{"formula": "ThRh2", "sg": "P63/mmc", "xc": "r2SCAN + SOC", "remark": "The undoped crystal's own electrons and holes change the coefficient by 10 μV/K or more up to 10²¹ per cm³ at 300 K, up to 10²¹ at 600 K and up to 10²¹ at 900 K, and the second set's often at heavier doping and lower temperature too. Those values, of which some even have their sign reversed, hang on the overlap, and on giving electrons and holes the same relaxation time. HSE06 gives these bands no gap", "undoped Seebeck coefficient with scattering by density of states (300 K) [μV/K]": 38, "undoped Seebeck coefficient with scattering by density of states (600 K) [μV/K]": 54, "undoped Seebeck coefficient with scattering by density of states (900 K) [μV/K]": 43}
{"formula": "rhombohedral RbIn3Cr2O8(OH)6", "sg": "R-3m", "case": "holes", "xc": "r2SCAN + SOC", "Seebeck coefficient at 600 K (doping 1e+18 per cm³) [μV/K]": 652, "Seebeck coefficient at 600 K (doping 1e+19 per cm³) [μV/K]": 454, "Seebeck coefficient at 600 K (doping 1e+20 per cm³) [μV/K]": 258, "Seebeck coefficient at 600 K (doping 1e+21 per cm³) [μV/K]": 86}
{"formula": "chalcopyrite MgSiAs2", "sg": "I-42d", "case": "electrons", "xc": "HSE06 + SOC", "Seebeck coefficient at 300 K (doping 1e+18 per cm³) [μV/K]": -356, "Seebeck coefficient at 300 K (doping 1e+19 per cm³) [μV/K]": -171, "Seebeck coefficient at 300 K (doping 1e+20 per cm³) [μV/K]": -56}
{"formula": "Zr2NiP", "sg": "P21/m", "xc": "r²SCAN", "superconducting gap [meV]": 0.020, "London penetration depth [nm]": 75, "coherence length [nm]": 2500, "Sommerfeld coefficient with phonon enhancement [mJ/(K² mol of formula units)]": 7.1, "states of both spins at Fermi level [per eV per atom]": 0.56, "plasma energy [eV]": 3.1}
{"formula": "α-VO(TeO3)", "sg": "P2_1/c", "xc": "r2SCAN+U", "rms displacement along one axis at 298 K (V) [Å]": 0.072, "rms displacement along one axis at 298 K (Te) [Å]": 0.073, "rms displacement along one axis at 298 K (O) [Å]": 0.091}
{"formula": "orthorhombic Sr2Ta2O7", "sg": "Cmcm", "xc": "r²SCAN", "highest mode slope [cm-1/GPa]": 6.6, "highest mode Gruneisen parameter": 1.01, "least Gruneisen parameter of modes from 50 cm-1": -0.33, "bulk modulus [GPa]": 134}
{"formula": "triclinic Na4TeO5", "sg": "P-1", "xc": "r²SCAN", "remark": "without LO-TO splitting", "top optical phonon [cm⁻¹]": 685}
{"formula": "21R-SiC", "sg": "R3m", "xc": "r²SCAN", "elastic constant (C11) [GPa]": 523, "elastic constant (C12) [GPa]": 110, "elastic constant (C13) [GPa]": 52.1, "elastic constant (C33) [GPa]": 576, "elastic constant (C44) [GPa]": 175, "elastic constant (C14) [GPa]": 7.9}
{"formula": "antifluorite Li2Te", "sg": "Fm-3m", "xc": "r²SCAN", "highest polar longitudinal frequency [cm-1]": 334}
{"formula": "monoclinic SmEr3S6", "sg": "P2_1/m", "case": "temp. 300 K", "xc": "r²SCAN", "median free path (heat carriers) [nm]": 37, "median speed (heat carriers) [km/s]": 2.2, "median lifetime (heat carriers) [ps]": 17}
{"formula": "monoclinic LaBi5O9", "sg": "Cm", "case": "holes", "xc": "r2SCAN + SOC", "remark": "The undoped crystal's own electrons and holes change the coefficient by 10 μV/K or more up to 10¹⁸ per cm³ at 900 K, and the second set's often at heavier doping and lower temperature too. Those values hang on the gap, and on giving electrons and holes the same relaxation time. r2SCAN usually makes a gap too narrow. HSE06 gives these bands a gap of 2.06 eV", "Seebeck coefficient at 600 K (doping 1e+18 per cm³) [μV/K]": 730, "Seebeck coefficient at 600 K (doping 1e+19 per cm³) [μV/K]": 532, "Seebeck coefficient at 600 K (doping 1e+20 per cm³) [μV/K]": 332, "Seebeck coefficient at 600 K (doping 1e+21 per cm³) [μV/K]": 123}
{"formula": "tetragonal Sr2CoScPO3", "sg": "P4/nmm", "case": "temp. 300 K", "xc": "r²SCAN", "frequency below which heat is carried (50%) [cm-1]": 115, "frequency below which heat is carried (90%) [cm-1]": 397}
{"formula": "tetragonal AgMg2AlSe4", "sg": "I-42m", "case": "silver 3d5/2 core state", "xc": "HSE", "binding energy from the valence band top [eV]": 364.65}
{"formula": "Ta3B2", "sg": "P4/mbm", "xc": "r²SCAN", "percent change of axes for 1 percent of volume (a)": 0.32, "percent change of axes for 1 percent of volume (c)": 0.36}
{"formula": "Ba5Ru2O9Br2", "sg": "P63/mmc", "case": "at 300 K", "xc": "r²SCAN", "median speed (heat carriers along the best direction) [km/s]": 1.8, "median lifetime (heat carriers along the best direction) [ps]": 6.2}
{"formula": "monoclinic PtSnSe4", "sg": "P2/m", "case": "temp. 600 K", "xc": "r2SCAN+rVV10", "lattice thermal conductivity [W/(m K)]": 6.5, "isotopically pure lattice thermal conductivity [W/(m K)]": 6.6, "lattice thermal conductivity in 100 nm grains [W/(m K)]": 4.5, "lattice thermal diffusivity [mm²/s]": 3.8, "isochoric heat capacity [MJ/(m³ K)]": 1.72, "heat capacity weighted anharmonic linewidth percent of frequency": 1.7}